First-principles data

Formula, Symmetry, Case, Method, Remark, Result, lab value
Cd4PbTe5, Imm2, -, HSE, -, computed band gap 1.84 eV, -
Cu2SrZr, P4/mmm, -, PET-OMat-S (machine-learned potential), -, elastic constant C44 19.64 GPa; Poisson's ratio (Hill average) 0.302; longitudinal speed of sound in a polycrystal 3.909 km/s; transverse speed of sound in a polycrystal 2.083 km/s; elastic Debye temperature 249.5 K, -
FH3K4, I4/mmm, at 3 gigapascals, PET-MAD-S 1.6 (machine-learned potential), -, volume 18.6 Å³/atom, -
AlLaPdZn2, Imm2, -, HSEsol, -, computed band gap 0.00 eV, -
cerium dicarbide (CeC2), I4/mmm, -, HSE, -, computed band gap 0.00 eV, "band gap 0 eV (CaC2 type, metallic, no gap)"
EuMn2P2, P-3m1, -, PET-OMat-S (machine-learned potential), -, volume 17.3 Å³/atom, -
CuAl2-type iron digermanide, -, "-2.4% strain along [001], no Poisson relaxation", TM, -, density of states within about 0.2 eV of the Fermi level 0.384 states/eV per atom; spin polarisation near the Fermi level -4.90 %; largest spin moment on one atom 1.427 μB, "unstrained FeGe2 (I4/mcm): ordered moment 1 μB (for Fe, 4.2 K, approximate)"
CoCu2In2, P3m1, at 4 gigapascals, HSE12s, doubtful: the cell isn't fully relaxed, computed band gap 0.00 eV, -
ordered Sc0.5In0.5N, P-4m2, -, GGA-PBEsol, -, computed band gap 1.24 eV, -
Cs2Na2Mg4As3P, I4mm, at 4 GPa, HSE12s, -, computed smallest direct gap 1.784 eV, -
GaIn5P6, P31m, -, HSE, -, computed band gap 1.53 eV, -
O9YZr4, P1, -, MS-PBEl, -, computed band gap 0.00 eV, -